Computed values

Within PET-OMat-S (machine-learned potential), an As dopant on a Si site in Al1 Li1 Si1 (space group F$\bar{4}$3m, #216) (1 in every 16 substituted) is found to have a substitutional energy of -0.51 eV.
A neutral C interstitial in Mg8ScPt6 (space group R-3) (30-atom cell) was studied in PBEsol, where its density of states within about 0.4 eV of the Fermi energy equals 0.388 states/eV per atom.
Within r²SCAN+D3(BJ), a neutral Ti antisite on the Zr site (site 2 of 2) in ordered Hf$_{0.4}$Zr$_{0.4}$Ti$_{0.2}$S$_{2}$ (space group Cm, #8) (pure-element reservoirs, 30-atom supercell) is found to have an E$_{form}$ of 0.97 eV.
A Ga dopant on a Si site (site 3 of 5) in C1 Si5 (space group P2/m, #10) (1 in every 20 substituted) was studied in PBEsol, where its substitutional energy equals 0.45 eV.
Within SevenNet-l3i5 (machine-learned potential), Al3 Ga1 N3 P1 (space group Pm, #6) is found to have an average volume per atom of 12.8 Å^3/atom.
Within r²SCAN+rVV10, Al1 Pt1 W1 (space group I$\bar{4}$m2, #119) is found to have a density of states within about 0.4 eV of the Fermi energy of 0.443 states/eV per atom.
Within mBEEF, CaSc4Zn5 (space group P4/mmm) is found to have a density of states within about 0.2 eV of the Fermi energy of 0.722 states/eV per atom.
Within r2SCAN, a Ni dopant on a Cu site (next to 8 Au and 4 Zn) in Au4 Cu3 Zn1 (space group C2/m, #12) (1 in every 12 substituted) is found to have a density of states within about 0.4 eV of the Fermi energy of 0.331 states/eV per atom.
Within HSE06, a W dopant on a Cr site in Al3 Cr1 (space group I4/mmm, #139) (1 in every 8 substituted) is found to have a substitutional energy of 0.15 eV.
Within optB88-vdW, a (1 0 0)-oriented ordered In$_{0.25}$Ga$_{0.25}$Al$_{0.5}$P surface (space group I$\bar{4}$2m, #121) (film thickness 5.6 Å) is found to have an electron affinity χ of 4.25 eV.
Au1 C1 Zr2 (space group Cmcm, #63) was studied in AM05 (remark: doubtful: it includes the strain energy of another functional's geometry), where its E$_{form}$ equals -0.81 eV atom⁻¹.
Within HISS, a (0 1 0)-oriented Ge3 Se2 Te1 surface (space group P2$_{1}$/m, #11) (film thickness 8.1 Å) is found to have an electron affinity χ of 4.09 eV.
Within PBE0-1/3, Sb substituting for Se in MgCd2SSe2 (space group Imm2) (1 in 10) is found to have a calculated max. energy gap near E$_{F}$ of 2.054 eV, a calculated E$_{gap}$ (HOMO-LUMO) of 2.054 eV, a cell spin magnetic moment of 1 μ_B and a highest spin moment of any atom of 0.331 μ_B.
a (1 1 0)-oriented Au3 Cu1 Hf2 surface (space group P4mm, #99) (film thickness 9.8 Å) was studied in PBEsol, where its surface energy equals 1.36 J/m2.
Within HSE06, a (0 1 0)-oriented In1 Sn4 Sr1 surface (space group Immm, #71) (film thickness 10.5 Å) is found to have a calculated band gap of 0.00 eV.
Within HISS, Cu1 S1 Sc1 Se1 (space group C2/m, #12) is found to have a calculated band gap of 2.21 eV.